When P63mc 4H-SiC with 0.781% substitution of C by P (3.8×10²⁰ cm⁻³) (dopants: neutral and periodic, site: quasi-cubic, neighbors: 4 Si, lattice: undoped r2SCAN, site symmetry: 3m, SOC: off) is calculated with TASK on r²SCAN geometries (remark: the same calculation in HSE06 missed its lab check; another form is close in energy, and other methods may prefer it), the free-carrier optical mass for light polarised along c (rigid-band host, equal electron concentration) is 0.404 mₑ and the free-carrier optical mass for light polarized perpendicular to c (rigid-band host, equal electron concentration) is 0.384 mₑ. When crystalline InGaZnO4 (R3m) containing 7.7×10²⁰ cm⁻³ of substitutional Zr on 6.25% of the Ga positions (crystal with separate Ga and Zn layers, neutral dopants in a periodic supercell, undoped r2SCAN lattice parameters, without SOC) is calculated with LAK on r²SCAN geometries (remark: the same calculation in HSE06 missed its lab check), the free-carrier optical mass for light polarised along c (rigid-band host, equal electron concentration) is 0.400 mₑ and the free-carrier optical mass for light polarized perpendicular to c (rigid-band host, equal electron concentration) is 0.391 mₑ. When SnO2:P (P42/mnm, 6.25% of the Sn sublattice, [P] = 1.7×10²¹ cm⁻³) (periodically doped with neutral impurities, r2SCAN cell parameters from before doping, excluding SOC) is calculated with LAK on r²SCAN geometries (remark: the same calculation in HSE06 missed its lab check), the free-carrier optical mass for light polarised along c (rigid-band host, equal electron concentration) is 0.397 mₑ and the free-carrier optical mass for light polarized perpendicular to c (rigid-band host, equal electron concentration) is 0.489 mₑ. When In-doped Si3Ge (P-4m2, 6.25% of Ge sites substituted, 7.5×10²⁰ cm⁻³) (neutral dopants arranged periodically in an ordered alloy, fixed undoped r2SCAN cell, without spin-orbit interaction) is calculated with r2SCAN (remark: the same calculation in HSE06 missed its lab check), the m_opt,c of the pristine host under rigid-band hole doping to the same carrier concentration is 0.343 mₑ and the rigid-band in-plane (⊥ c) optical effective mass of the undoped host at the same hole density is 0.344 mₑ. When GaN (space group P63mc) with 1.39% Se occupancy of the N sites (6.1×10²⁰ Se atoms per cm³) (periodically doped with neutral impurities, r2SCAN cell parameters from before doping, excluding SOC) is calculated with LAK on r²SCAN geometries (remark: the same calculation in HSE06 missed its lab check), the free-carrier optical mass for light polarised along c (rigid-band host, equal electron concentration) is 0.346 mₑ and the free-carrier optical mass for light polarized perpendicular to c (rigid-band host, equal electron concentration) is 0.388 mₑ. When GaN (space group P63mc) with 2.08% Cd occupancy of the Ga sites (9.2×10²⁰ Cd atoms per cm³) (periodically doped with neutral impurities, r2SCAN cell parameters from before doping, excluding SOC) is calculated with r2SCAN (remark: the same calculation in HSE06 missed its lab check), the m_opt,c of the pristine host under rigid-band hole doping to the same carrier concentration is 1.48 mₑ and the rigid-band in-plane (⊥ c) optical effective mass of the undoped host at the same hole density is 1.44 mₑ. We ran TASK on r²SCAN geometries on crystalline InGaZnO4 (R3m) containing 7.7×10²⁰ cm⁻³ of substitutional Lu on 6.25% of the Zn positions (crystal with separate Ga and Zn layers, neutral dopants in a periodic supercell, undoped r2SCAN lattice parameters, without SOC) (remark: the same calculation in HSE06 missed its lab check) and found that its free-carrier optical mass for light polarised along c (rigid-band host, equal electron concentration) is 0.414 mₑ and its free-carrier optical mass for light polarized perpendicular to c (rigid-band host, equal electron concentration) is 0.396 mₑ. When crystalline InGaZnO4 (R3m) containing 7.7×10²⁰ cm⁻³ of substitutional Si on 6.25% of the Ga positions (crystal with separate Ga and Zn layers, neutral dopants in a periodic supercell, undoped r2SCAN lattice parameters, without SOC) is calculated with LAK on r²SCAN geometries (remark: the same calculation in HSE06 missed its lab check), the free-carrier optical mass for light polarised along c (rigid-band host, equal electron concentration) is 0.400 mₑ and the free-carrier optical mass for light polarized perpendicular to c (rigid-band host, equal electron concentration) is 0.391 mₑ. We ran r2SCAN on P63mc 4H-SiC with 1.56% substitution of Si by P (7.6×10²⁰ cm⁻³) (dopants: neutral and periodic, site: quasi-cubic, neighbors: 4 C, lattice: undoped r2SCAN, site symmetry: 3m, SOC: off) (remark: the same calculation in HSE06 missed its lab check; another form is close in energy, and other methods may prefer it) and found that its free-carrier optical mass for light polarised along c (rigid-band host, equal electron concentration) is 0.556 mₑ and its free-carrier optical mass for light polarized perpendicular to c (rigid-band host, equal electron concentration) is 0.375 mₑ. When ZnO (space group P63mc) with 2.08% Ga occupancy of the Zn sites (8.8×10²⁰ Ga atoms per cm³) (periodically doped with neutral impurities, r2SCAN cell parameters from before doping, excluding SOC) is calculated with TASK on r²SCAN geometries (remark: the same calculation in HSE06 missed its lab check), the free-carrier optical mass for light polarised along c (rigid-band host, equal electron concentration) is 0.420 mₑ and the free-carrier optical mass for light polarized perpendicular to c (rigid-band host, equal electron concentration) is 0.439 mₑ. When GaN (space group P63mc) with 2.08% Mg occupancy of the Ga sites (9.2×10²⁰ Mg atoms per cm³) (periodically doped with neutral impurities, r2SCAN cell parameters from before doping, excluding SOC) is calculated with r2SCAN (remark: the same calculation in HSE06 missed its lab check), the m_opt,c of the pristine host under rigid-band hole doping to the same carrier concentration is 1.48 mₑ and the rigid-band in-plane (⊥ c) optical effective mass of the undoped host at the same hole density is 1.44 mₑ. We ran HSE06 on r²SCAN geometries on Si3Ge (P-4m2) containing 1.5×10²¹ Al atoms/cm³ in place of 12.5% of the Ge atoms (neutral dopants arranged periodically in an ordered alloy, fixed undoped r2SCAN cell, without spin-orbit interaction) (remark: this method missed its lab check) and found that its m_opt,c of the pristine host under rigid-band hole doping to the same carrier concentration is 0.374 mₑ and its rigid-band in-plane (⊥ c) optical effective mass of the undoped host at the same hole density is 0.375 mₑ. When InGaZnO4 (space group R3m) doped with 1.4×10²¹ cm⁻³ H on 2.78% of the O sites (crystal with Ga and Zn in separate layers, periodic array of neutral dopants, site beside 1 Ga and 3 Zn, at the undoped r2SCAN lattice, site symmetry m, no spin-orbit coupling) is calculated with HSE06 on r²SCAN geometries (remark: this method missed its lab check), the free-carrier optical mass for light polarised along c (rigid-band host, equal electron concentration) is 0.534 mₑ and the free-carrier optical mass for light polarized perpendicular to c (rigid-band host, equal electron concentration) is 0.424 mₑ. When ZnO (space group P63mc) with 2.08% Ge occupancy of the Zn sites (8.8×10²⁰ Ge atoms per cm³) (periodically doped with neutral impurities, r2SCAN cell parameters from before doping, excluding SOC) is calculated with LAK on r²SCAN geometries (remark: the same calculation in HSE06 missed its lab check), the free-carrier optical mass for light polarised along c (rigid-band host, equal electron concentration) is 0.508 mₑ and the free-carrier optical mass for light polarized perpendicular to c (rigid-band host, equal electron concentration) is 0.526 mₑ. When InGaZnO4 (space group R3m) doped with 3.1×10²¹ cm⁻³ Si on 25% of the Ga sites (crystal with separate Ga and Zn layers, neutral dopants in a periodic supercell, undoped r2SCAN lattice parameters, without SOC) is calculated with LAK on r²SCAN geometries (remark: the same calculation in HSE06 missed its lab check), the free-carrier optical mass for light polarised along c (rigid-band host, equal electron concentration) is 0.960 mₑ and the free-carrier optical mass for light polarized perpendicular to c (rigid-band host, equal electron concentration) is 0.555 mₑ. When InGaZnO4 (R3m) with Ti on 6.25% of the In sites (7.7×10²⁰ cm⁻³) (crystal with Ga and Zn in separate layers, periodic array of neutral dopants, at the undoped r2SCAN lattice, no spin-orbit coupling) is calculated with TASK on r²SCAN geometries (remark: the same calculation in HSE06 missed its lab check; dopant states pin the Fermi level, so the carrier count is an estimate), the free-carrier optical mass for light polarised along c (rigid-band host, equal electron concentration) is 0.383 mₑ and the free-carrier optical mass for light polarized perpendicular to c (rigid-band host, equal electron concentration) is 0.372 mₑ. We ran TASK on r²SCAN geometries on heavily fluorine-doped SnO2 (P42/mnm) with 1.04% oxygen-site substitution (5.7×10²⁰ cm⁻³) (periodically doped with neutral impurities, r2SCAN cell parameters from before doping, excluding SOC) (remark: the same calculation in HSE06 missed its lab check) and found that its free-carrier optical mass for light polarised along c (rigid-band host, equal electron concentration) is 0.317 mₑ and its free-carrier optical mass for light polarized perpendicular to c (rigid-band host, equal electron concentration) is 0.383 mₑ. When ZnO (P63mc) at a doping level of 2.6×10²¹ cm⁻³ (6.25% substitution of O by Br) (periodically doped with neutral impurities, r2SCAN cell parameters from before doping, excluding SOC) is calculated with HSE06 on r²SCAN geometries (remark: this method missed its lab check), the free-carrier optical mass for light polarised along c (rigid-band host, equal electron concentration) is 0.538 mₑ and the free-carrier optical mass for light polarized perpendicular to c (rigid-band host, equal electron concentration) is 0.557 mₑ. We ran LAK on r²SCAN+rVV10 geometries on S-site-doped 2H-WS2 (P63/mmc) with an atomic ratio N/(S + N) of 1.56% (5.7×10²⁰ cm⁻³) (neutral dopants periodically arranged in the layered bulk, cell fixed to the undoped r2SCAN+rVV10 one, spin-orbit interaction omitted) (remark: the same calculation in HSE06 missed its lab check) and found that its m_opt,c of the pristine host under rigid-band hole doping to the same carrier concentration is 0.882 mₑ and its rigid-band in-plane (⊥ c) optical effective mass of the undoped host at the same hole density is 0.690 mₑ. We ran HSE06 on r²SCAN geometries on SnO2:Sb (P42/mnm, 4.17% of the Sn sublattice, [Sb] = 1.1×10²¹ cm⁻³) (periodically doped with neutral impurities, r2SCAN cell parameters from before doping, excluding SOC) (remark: this method missed its lab check) and found that its free-carrier optical mass for light polarised along c (rigid-band host, equal electron concentration) is 0.338 mₑ and its free-carrier optical mass for light polarized perpendicular to c (rigid-band host, equal electron concentration) is 0.416 mₑ. We ran LAK on r²SCAN+rVV10 geometries on Mo-site-doped 2H-MoTe2 (P63/mmc) with an atomic ratio Nb/(Mo + Nb) of 3.12% (4.1×10²⁰ cm⁻³) (neutral dopants periodically arranged in the layered bulk, cell fixed to the undoped r2SCAN+rVV10 one, spin-orbit interaction omitted) (remark: the same calculation in HSE06 missed its lab check) and found that its m_opt,c of the pristine host under rigid-band hole doping to the same carrier concentration is 1.81 mₑ and its rigid-band in-plane (⊥ c) optical effective mass of the undoped host at the same hole density is 0.965 mₑ. When SnO2 (P42/mnm) with As on 6.25% of the Sn sites (1.7×10²¹ cm⁻³) (periodic array of neutral dopants, at the undoped r2SCAN lattice, no spin-orbit coupling) is calculated with LAK on r²SCAN geometries (remark: the same calculation in HSE06 missed its lab check), the free-carrier optical mass for light polarised along c (rigid-band host, equal electron concentration) is 0.397 mₑ and the free-carrier optical mass for light polarized perpendicular to c (rigid-band host, equal electron concentration) is 0.489 mₑ. We ran r2SCAN on InGaZnO4 (space group R3m) doped with 1.4×10²¹ cm⁻³ Si on 11.1% of the Zn sites (crystal with separate Ga and Zn layers, neutral dopants in a periodic supercell, undoped r2SCAN lattice parameters, without SOC) (remark: the same calculation in HSE06 missed its lab check) and found that its free-carrier optical mass for light polarised along c (rigid-band host, equal electron concentration) is 1.01 mₑ and its free-carrier optical mass for light polarized perpendicular to c (rigid-band host, equal electron concentration) is 0.540 mₑ. When 2H-WSe2 (P63/mmc) containing 2.0×10²¹ cm⁻³ substitutional Ta_W defects (12.5% of W sites) (neutral dopants periodically arranged in the layered bulk, cell fixed to the undoped r2SCAN+rVV10 one, spin-orbit interaction omitted) is calculated with TASK on r²SCAN+rVV10 geometries (remark: the same calculation in HSE06 missed its lab check), the m_opt,c of the pristine host under rigid-band hole doping to the same carrier concentration is 1.58 mₑ and the rigid-band in-plane (⊥ c) optical effective mass of the undoped host at the same hole density is 0.708 mₑ. We ran r2SCAN on SnO2 (P42/mnm) with P on 4.17% of the Sn sites (1.1×10²¹ cm⁻³) (periodic array of neutral dopants, at the undoped r2SCAN lattice, no spin-orbit coupling) (remark: the same calculation in HSE06 missed its lab check) and found that its free-carrier optical mass for light polarised along c (rigid-band host, equal electron concentration) is 0.356 mₑ and its free-carrier optical mass for light polarized perpendicular to c (rigid-band host, equal electron concentration) is 0.435 mₑ. When Mo-site-doped 2H-MoS2 (P63/mmc) with an atomic ratio V/(Mo + V) of 2% (3.7×10²⁰ cm⁻³) (neutral dopants periodically arranged in the layered bulk, cell fixed to the undoped r2SCAN+rVV10 one, spin-orbit interaction omitted) is calculated with r²SCAN on r²SCAN+rVV10 geometries (remark: the same calculation in HSE06 missed its lab check), the m_opt,c of the pristine host under rigid-band hole doping to the same carrier concentration is 0.913 mₑ and the rigid-band in-plane (⊥ c) optical effective mass of the undoped host at the same hole density is 0.734 mₑ. When Si3Ge (P-4m2) with Ga on 12.5% of the Ge sites (1.5×10²¹ cm⁻³) (ordered alloy, periodic array of neutral dopants, at the undoped r2SCAN lattice, no spin-orbit coupling) is calculated with r2SCAN (remark: the same calculation in HSE06 missed its lab check), the m_opt,c of the pristine host under rigid-band hole doping to the same carrier concentration is 0.374 mₑ and the rigid-band in-plane (⊥ c) optical effective mass of the undoped host at the same hole density is 0.373 mₑ. When heavily niobium-doped SnO2 (P42/mnm) with 3.12% tin-site substitution (8.6×10²⁰ cm⁻³) (periodically doped with neutral impurities, r2SCAN cell parameters from before doping, excluding SOC) is calculated with TASK on r²SCAN geometries (remark: the same calculation in HSE06 missed its lab check; dopant states pin the Fermi level, so the carrier count is an estimate), the free-carrier optical mass for light polarised along c (rigid-band host, equal electron concentration) is 0.276 mₑ and the free-carrier optical mass for light polarized perpendicular to c (rigid-band host, equal electron concentration) is 0.335 mₑ. We ran LAK on r²SCAN geometries on ZnO (space group P63mc) with 2.08% Sb occupancy of the Zn sites (8.8×10²⁰ Sb atoms per cm³) (periodic doping, neutral charge state, lattice vectors held at pristine r2SCAN values, 3m symmetry at the dopant, SOC off) (remark: the same calculation in HSE06 missed its lab check; another form is close in energy, and other methods may prefer it) and found that its free-carrier optical mass for light polarised along c (rigid-band host, equal electron concentration) is 0.427 mₑ and its free-carrier optical mass for light polarized perpendicular to c (rigid-band host, equal electron concentration) is 0.443 mₑ. We ran r2SCAN on Si3Ge (P-4m2) with B on 3.12% of the Ge sites (3.8×10²⁰ cm⁻³) (ordered alloy, periodic array of neutral dopants, at the undoped r2SCAN lattice, no spin-orbit coupling) (remark: the same calculation in HSE06 missed its lab check) and found that its m_opt,c of the pristine host under rigid-band hole doping to the same carrier concentration is 0.322 mₑ and its rigid-band in-plane (⊥ c) optical effective mass of the undoped host at the same hole density is 0.325 mₑ. We ran r2SCAN on GaN (space group P63mc) with 1.39% S occupancy of the N sites (6.1×10²⁰ S atoms per cm³) (periodically doped with neutral impurities, r2SCAN cell parameters from before doping, excluding SOC) (remark: the same calculation in HSE06 missed its lab check) and found that its free-carrier optical mass for light polarised along c (rigid-band host, equal electron concentration) is 0.343 mₑ and its free-carrier optical mass for light polarized perpendicular to c (rigid-band host, equal electron concentration) is 0.386 mₑ. We ran LAK on r²SCAN+rVV10 geometries on S-site-doped 2H-WS2 (P63/mmc) with an atomic ratio N/(S + N) of 2.08% (7.7×10²⁰ cm⁻³) (neutral dopants periodically arranged in the layered bulk, cell fixed to the undoped r2SCAN+rVV10 one, spin-orbit interaction omitted) (remark: the same calculation in HSE06 missed its lab check) and found that its m_opt,c of the pristine host under rigid-band hole doping to the same carrier concentration is 0.933 mₑ and its rigid-band in-plane (⊥ c) optical effective mass of the undoped host at the same hole density is 0.716 mₑ.